Computed values

* N on O's site in amorphous InGaZnO4 of low density (5.24 g/cm³), at an O site originally bonded to Ga at 1.87 Å, In at 2.11 Å, In at 2.15 Å: DD-PBE0 (remark: a learned potential made the glass; not checked against measurements, and a related check on crystals missed; one site in one model) reaction energy ΔE for V_O (charge 0) + ½N$_2$ → filled site (charge -1) with E$_F$ at the conduction band minimum (negative if favourable) -0.64 eV, reaction energy ΔE for V_O (charge +2) + ½N$_2$ → filled site (charge -1) with E$_F$ at the conduction band minimum (negative if favourable) -2.32 eV
* substitutional Cl on the O site in amorphous In-Ga-O (In:Ga = 1:2), at an O site originally bonded to Ga at 1.82 Å, In at 2.10 Å, In at 2.21 Å: HSE06 (relaxed in HSE06) (remark: a learned potential made the glass; not checked against measurements; one site in one model) reaction energy ΔE for V_O (charge 0) + ½Cl$_2$ → filled site (charge +1) with E$_F$ at the conduction band minimum (negative if favourable) -1.92 eV, reaction energy ΔE for V_O (charge +2) + ½Cl$_2$ → filled site (charge +1) with E$_F$ at the conduction band minimum (negative if favourable) -2.64 eV
* a-InGaZnO (In:Ga:Zn = 1:4:1) with one O atom replaced by N, at an O site originally bonded to Ga at 1.81 Å, Ga at 1.93 Å, Ga at 1.94 Å: r²SCAN (remark: a learned potential made the glass; not checked against measurements, and a related check on crystals missed; one site in one model; includes a lasting rearrangement of the glass) reaction energy ΔE for V_O (charge 0) + ½N$_2$ → filled site (charge -1) with E$_F$ at the conduction band minimum (negative if favourable) -0.91 eV, reaction energy ΔE for V_O (charge +2) + ½N$_2$ → filled site (charge -1) with E$_F$ at the conduction band minimum (negative if favourable) -1.44 eV
* a-InGaZnO (In:Ga:Zn = 5:1:3) with one O atom replaced by Cl, at an O site originally bonded to Ga at 1.79 Å, Zn at 1.88 Å, In at 2.10 Å: DD-PBE0 (remark: a learned potential made the glass; not checked against measurements; one site in one model) reaction energy ΔE for V_O (charge 0) + ½Cl$_2$ → filled site (charge +1) with E$_F$ at the conduction band minimum (negative if favourable) -0.99 eV, reaction energy ΔE for V_O (charge +2) + ½Cl$_2$ → filled site (charge +1) with E$_F$ at the conduction band minimum (negative if favourable) -0.94 eV
* F on O's site in amorphous In-Ga-Zn oxide (In:Ga:Zn = 1:3:6), mean over sites: HSE (remark: a learned potential made the glass; not checked against measurements) reaction energy ΔE for V_O (charge 0) + ½F$_2$ → filled site (charge +1) with E$_F$ at the conduction band minimum (negative if favourable) -4.12 eV, reaction energy ΔE for V_O (charge +2) + ½F$_2$ → filled site (charge +1) with E$_F$ at the conduction band minimum (negative if favourable) -4.60 eV
* a-InGaZnO (In:Ga:Zn = 2:3:1) with one O atom replaced by F, at an O site originally bonded to Ga at 1.86 Å, Zn at 2.05 Å, In at 2.10 Å, In at 2.30 Å: r²SCAN (remark: a learned potential made the glass; not checked against measurements; one site in one model) reaction energy ΔE for V_O (charge 0) + ½F$_2$ → filled site (charge +1) with E$_F$ at the conduction band minimum (negative if favourable) -4.34 eV, reaction energy ΔE for V_O (charge +2) + ½F$_2$ → filled site (charge +1) with E$_F$ at the conduction band minimum (negative if favourable) -3.24 eV
* a-InGaZnO (In:Ga:Zn = 1:1:2) with one O atom replaced by Cl, at an O site originally bonded to Zn at 1.98 Å, In at 2.11 Å, Zn at 2.13 Å, In at 2.21 Å: HSE (remark: a learned potential made the glass; not checked against measurements; one site in one model) reaction energy ΔE for V_O (charge 0) + ½Cl$_2$ → filled site (charge +1) with E$_F$ at the conduction band minimum (negative if favourable) -1.61 eV, reaction energy ΔE for V_O (charge +2) + ½Cl$_2$ → filled site (charge +1) with E$_F$ at the conduction band minimum (negative if favourable) -2.38 eV
* a-InGaZnO (In:Ga:Zn = 5:1:6) with one O atom replaced by Cl, at an O site originally bonded to Ga at 1.84 Å, In at 2.06 Å, In at 2.16 Å: r²SCAN (remark: a learned potential made the glass; not checked against measurements; one site in one model) reaction energy ΔE for V_O (charge 0) + ½Cl$_2$ → filled site (charge +1) with E$_F$ at the conduction band minimum (negative if favourable) -1.25 eV, reaction energy ΔE for V_O (charge +2) + ½Cl$_2$ → filled site (charge +1) with E$_F$ at the conduction band minimum (negative if favourable) -1.47 eV
* substitutional N on the O site in amorphous In-Zn-O (In:Zn = 1:2), at an O site originally bonded to Zn at 1.95 Å, Zn at 1.98 Å, In at 2.17 Å, In at 2.28 Å: r²SCAN (remark: a learned potential made the glass; not checked against measurements, and a related check on crystals missed; one site in one model; in a larger cell the conduction band may take its electrons) reaction energy ΔE for V_O (charge 0) + ½N$_2$ → filled site (charge -1) with E$_F$ at the conduction band minimum (negative if favourable) 1.48 eV, reaction energy ΔE for V_O (charge +2) + ½N$_2$ → filled site (charge -1) with E$_F$ at the conduction band minimum (negative if favourable) 3.67 eV
* a-InGaZnO (In:Ga:Zn = 10:1:1) with one O atom replaced by N, at an O site originally bonded to In at 2.01 Å, In at 2.12 Å, In at 2.14 Å: DD-PBE0 (remark: a learned potential made the glass; not checked against measurements, and a related check on crystals missed; one site in one model) reaction energy ΔE for V_O (charge 0) + ½N$_2$ → filled site (charge -1) with E$_F$ at the conduction band minimum (negative if favourable) 1.51 eV, reaction energy ΔE for V_O (charge +2) + ½N$_2$ → filled site (charge -1) with E$_F$ at the conduction band minimum (negative if favourable) 0.62 eV
* substitutional F on the O site in amorphous In-Ga-O (In:Ga = 3:1), at an O site originally bonded to In at 2.15 Å, In at 2.16 Å, In at 2.17 Å, In at 2.21 Å: DD-PBE0 (remark: a learned potential made the glass; not checked against measurements; one site in one model) reaction energy ΔE for V_O (charge 0) + ½F$_2$ → filled site (charge +1) with E$_F$ at the conduction band minimum (negative if favourable) -4.33 eV, reaction energy ΔE for V_O (charge +2) + ½F$_2$ → filled site (charge +1) with E$_F$ at the conduction band minimum (negative if favourable) -4.93 eV
* substitutional Cl on the O site in amorphous In-Zn-O (In:Zn = 1:3), at an O site originally bonded to In at 2.08 Å, In at 2.11 Å, Zn at 2.15 Å, In at 2.35 Å: r²SCAN (remark: a learned potential made the glass; not checked against measurements; one site in one model) reaction energy ΔE for V_O (charge 0) + ½Cl$_2$ → filled site (charge +1) with E$_F$ at the conduction band minimum (negative if favourable) -1.60 eV, reaction energy ΔE for V_O (charge +2) + ½Cl$_2$ → filled site (charge +1) with E$_F$ at the conduction band minimum (negative if favourable) -0.64 eV